First-principles data

With DFT (r2SCAN), we obtain for a freestanding 3.96 nm thick membrane with (010) surface orientation, made of zirconium disilicide (Cmcm, no. 63) (26-atomic-layer slab, Si-terminated on both sides, unrelaxed spacing of 2.14 Å to the subsurface Zr layer) (remark: this method missed its lab check on elements' work functions) a work function of 5.36 eV.
With LDA on r2SCAN+rVV10 geometries, we obtain for a short-circuited TiN(111)/Hf₀.₅Zr₀.₅O₂(001)/TiN(111) capacitor with a polar Pca2_1 film and Ti-terminated electrodes (8 cation planes thick, ordered alloy, rock-salt TiN strained to fit the film, single domain, polarization counted from cubic fluorite, with Ga in place of all the outermost cations and 1/2 O removed for each outermost cation at its top interface) (remark: not checked against measurements; an interface reacted; such voltages were far off in lab checks, mostly with the wrong sign) a built-in voltage (top electron barrier minus bottom, at zero displacement field) of 1.31 V.
Calculations on an In atom (bonded to 6 O at 2.12 to 2.22 Å) in amorphous In-Zn oxide (In:Zn = 2:1) (defect-free, quenched sample 4) with DFT (r2SCAN) (remark: such values missed their lab check, which had only other elements; a learned potential made the glass) yield a quadrupole coupling C_Q of ¹¹⁵In of 145 MHz and a field-gradient asymmetry η of 0.84.
Calculations on the aqueous equilibrium [Ni(C2H3O2)2(H2O)3] + C2H3O2⁻ ⇌ [Ni(C2H3O2)3(H2O)3]⁻ (ligand, in any protonation state: acetate) with r2SCAN-D4/SMD//B3LYP-D4 with 12 explicit outer waters (remark: the same calculation in ωB97M-V/SMD missed its lab check; the method's mean absolute error on like measurements is 2.9 log units) yield a log10 of the binding constant at 25 °C of 2.9.